Simulation summary

Crystal; Symmetry; Functional; K [GPa]
luzonite-type InGa3P4; P-43m; DFT (r2SCAN); 81.7
Na₂Mg(SO₄)₂·16H₂O; P-1, triclinic; r²SCAN+rVV10; 28.0
Cu2 Ge1 Se3; Cmc2₁, orthorhombic; DFT (r2SCAN); 66.8
ordered Ba₁.₅Sr₀.₅SiO₄; P-3m1, trigonal; DFT (r2SCAN); 81.6
Ba3TiSn2O9; P-3m1; DFT (r2SCAN); 166
La2 Ni1 Rh1 Si4; Amm2, orthorhombic; DFT (r2SCAN); 113
Ba3 Ge2 O8 Zn1; P-3m1, trigonal; DFT (r2SCAN); 96.3
NaYP2O7; P21; DFT (r2SCAN); 30.6
Zr3Zn3O; Fd-3m; DFT (r2SCAN); 135
Sr8Ni; Fm-3m; DFT (r2SCAN); 13.0
As1 Pd1 Zr1; P-62m, hexagonal; DFT (r2SCAN); 152
Au1 Rh4 Sb3 Sr2; P-4m2, tetragonal; DFT (r2SCAN); 100